First-principles data

| formula | symmetry | case | theory | on-site force constant of Ir along the softest direction [eV/Å²] | Ir self-force constant in the principal direction of intermediate stiffness [eV/Å²] | on-site force constant of Ir along the stiffest direction [eV/Å²] |
|---|---|---|---|---|---|---|
| bixbyite In2O3 | Ia-3 | substitutional Ir impurity at the In site, S6-symmetric In site, q = +1, 1 unpaired electron(s) | HSE | 29.9 | 40.3 | 42.7 |